Zr5Nb (Cmmm)
functional: r2SCAN
shear modulus: 25.6 GPa
Young's modulus: 70.4 GPa
Poisson ratio: 0.37
density: 6.80 g/cm³
hydrostatic bulk modulus: 93.1 GPa
universal anisotropy index: 0.53

monoclinic Al4Ga2Ca3 (C2/m, no. 12)
functional: r2SCAN
volume: 22.7 Å³ per atom

tetragonal PuBaRb2F8 (I-4m2, no. 119)
functional: r2SCAN+U
site moments (Pu): 3.60 μB

monoclinic ZnCuAs2O7 (P21/c, no. 14)
functional: r2SCAN+U
calculated band gap: 2.50 eV

tetragonal Pt4PdLa2Sb3 (P-4m2, no. 115)
functional: r2SCAN
quadrupole coupling size (Pd): 49.8 MHz
highest NQR line (Pd): 14.9 MHz

rhombohedral ordered Ga0.5Al0.5Sb (R3m, no. 160)
functional: r2SCAN+rVV10
distance to the next valence band: 0.00 eV

hexagonal Eu4OCl6 (P63mc, no. 186)
functional: r2SCAN+rVV10
shear modulus: 16.5 GPa
Young's modulus: 43.9 GPa
Poisson ratio: 0.33
density: 5.20 g/cm³
hydrostatic bulk modulus: 43.3 GPa
universal anisotropy index: 0.06

rhombohedral Sn3NiCu2S8 (R-3m, no. 166)
functional: r2SCAN
hole mass (in the ab plane): 1.4 m_e
hole mass (along c): 3.2 m_e

cubic ordered Ba0.5Ca0.5Rh2 (F-43m, no. 216)
functional: r2SCAN
interband ε2 (0.5 eV): 71
interband ε2 (0.75 eV): 63
interband ε2 (1 eV): 47
interband ε2 (1.25 eV): 31
interband ε2 (1.5 eV): 31
interband ε2 (2 eV): 18

hexagonal GeNbS2 (P63/mmc, no. 194)
functional: r2SCAN
quadrupole coupling size (Nb): 34.4 MHz
highest NQR line (Nb): 5.74 MHz
field gradient Vzz (S): 2.19 ×10²¹ V/m²
field gradient's asymmetry (S): 0.00
quadrupole coupling size (S): 3.67 MHz
highest NQR line (S): 1.84 MHz

cubic VErF6 (Fm-3m, no. 225)
functional: r2SCAN+U shifted to the HSE06 gap
remark: 4f levels left out
refractive index at long wavelengths: 1.42
electronic permittivity: 2.01
refractive index at 589 nm: 1.43
Abbe number: 65
onset of direct absorption at 1 per μm: 3.77 eV
calculated onset above band gap: 0.24 eV

RhIrGa2 (P4/mmm)
functional: r2SCAN
unscreened plasma energy of free electrons: 5.03 eV
least unscreened plasma energy over polarisations: 4.90 eV
lowest plasmon: 19.79 eV
sunlight absorbed by an opaque piece: 47 %
daylight through a 10 nm film: 27 %
width of hyperbolic range: 0.00 eV